DFT results

Crystal, Symmetry, Case, Functional, Remark, ²⁷Al isotropic hyperfine coupling constant [MHz], ²⁷Al anisotropic hyperfine constant b (A∥ = a + 2b) [MHz]
wurtzite AlN, P63mc, "substitutional Cl impurity at the N site, charge +1, spin 1/2, about Cs symmetry, nucleus: Al with 4 N at 1.85 to 1.92 Å, 4.84 Å from the atom with the most spin", DD-PBE0 on HSE06 geometries, the isotropic part lacks core polarization, 22.8, 1.19
α-Al2O3, R-3c, "C on Al's site next to interstitial H, charge -1, spin 1/2, about C1 symmetry, nucleus: Al with 6 O at 1.83 to 2.02 Å, 2.94 Å from the atom with the most spin", PBEsol on HSE06 geometries, this charge is never the stable one; the isotropic part lacks core polarization, 9.34, 1.07
anatase TiO2, I41/amd, "Al on Ti's site next to a vacancy of O, charge +2, spin 1/2, about C1 symmetry, nucleus: Al with 5 O at 1.77 to 1.86 Å, part of the defect, 5.69 Å from the atom with the most spin", r2SCAN on HSE06 geometries, the defect's images may have set the spin's place; the isotropic part lacks core polarization, -0.19, 0.08
alpha-quartz SiO2, P3221, "Cu interstitial adjacent to a substitutional Al impurity at the Si site, charge -1, spin 1/2, about C2 symmetry, nucleus: Al with 4 O at 1.69 to 1.75 Å, part of the defect, 2.7 Å from the atom with the most spin", HSE06, this charge is never the stable one; the isotropic part lacks core polarization, 3.08, 0.25
diamond cubic Si, Fd-3m, "substitutional Al atom adjacent to a substitutional Al atom, charge -1, spin 1/2, about D3d symmetry, nucleus: Al with 3 Si at 2.40 to 2.41 Å and 1 Al at 2.64 Å, part of the defect and with the most spin, mean of 2 alike", HSE06, the isotropic part lacks core polarization, 40.9, 33.4
β-Si3N4, P63/m, "O interstitial adjacent to a substitutional Al impurity at the Si site, charge +1, spin 1, about C1 symmetry, nucleus: Al with 4 N at 1.79 to 1.95 Å and 1 O at 1.92 Å, part of the defect, 1.88 Å from the atom with the most spin", PBEsol on HSE06 geometries, the isotropic part lacks core polarization, -14.8, -0.19